First-principles data

| formula | symmetry | system | theory | remark | semilocal ionisation energy [eV] | semilocal electron affinity [eV] | lab value |
|---|---|---|---|---|---|---|---|
| Pt2Br3F5 | P21 | (100) surface, atoms: as cut | r2SCAN+rVV10 | - | 8.24 | 6.95 | - |
| Li2Mg(CO3)2·2H2O | P2_1/c, #14 | (100) slab | r2SCAN+rVV10 | - | 6.05 | 0.58 | - |
| α-NaFeO2-type KBiSe2 | - | (10-14) slab | r2SCAN+rVV10 | - | 4.89 | 3.41 | - |
| Rb3BO3 | R-3c, #167 | (0001) slab | r²SCAN | - | 1.33 | -0.87 | - |
| chalcopyrite CdGeAs2 | - | (110) slab, against: TiO2 | r2SCAN+rVV10 | - | 4.97 | 4.81 | - |
| orthorhombic CaHfO3 | Pnma, #62 | (010) slab | r²SCAN | from the mean of two faces 1.5 eV apart; about 1.2 eV more on a face of like energy | 5.66 | 0.62 | - |
| BeCrO4 | P3_121, #152 | (10-11) slab | r2SCAN+rVV10 | about 0.9 eV more on a face of like energy | 8.37 | 5.52 | - |
| GaVI2Cl | Cmcm, #63 | (010) slab, against: Si | r2SCAN+rVV10 | - | 4.47 | 3.02 | - |
| Pb2Sb3O9Cl | R-3, #148 | (0001) slab | r2SCAN+rVV10 | - | 7.75 | 4.84 | - |
| Li2CdSiS4 | I-42m, #121 | (001) slab | r2SCAN+rVV10 | - | 6.97 | 5.15 | - |
| BiScCrO7 | P-3, #147 | (0001) slab | r2SCAN+rVV10 | - | 9.13 | 7.86 | - |
| Tm8C3S6 | P-31m, #162 | (2-1-12) slab, against: TiO2 | r²SCAN | 4f levels left out | 4.19 | 3.74 | - |
| BaO | P6_3/mmc, #194 | (0001) slab | r²SCAN | - | 3.07 | 0.54 | BaO (Fm-3m): ionisation energy = 5 eV (photoemission threshold), electron affinity = 0.57 eV |
| K3SbTe3 | R3m, #160 | (11-20) slab | r2SCAN+rVV10 | - | 3.25 | 2.20 | - |
| RbScO2 | P63/mmc | (0001) surface | r²SCAN | - | 1.25 | -2.77 | - |
| InGaSeS2 | R-3m, #166 | (0001) slab | r2SCAN+rVV10 | about 1.8 eV more on a face of like energy | 5.45 | 3.90 | - |